interfacial Si dangling bond with two Si and one O neighbours at SiO2 on Si0.75Ge0.25(001) coherently strained to Si, distance from interface 2 into the Si0.75Ge0.25: 0.8 Å / r²SCAN (remark: one site in one model; shallow levels aren't counted) / stable charge state at the VBM of Si0.75Ge0.25 1 e / stable charge state at the CBM of Si0.75Ge0.25 0.00 e